Calculated properties

Within DFT-r2SCAN, tetragonal Sn<sub>2</sub>MgY in I-42m (element: Sn) is found to have a ¹¹⁹Sn Δδ<sub>IS</sub> (max − min over sites) of 0.34 mm/s and a quadrupolar splitting (QS) of tin-119 of 2.22 mm/s.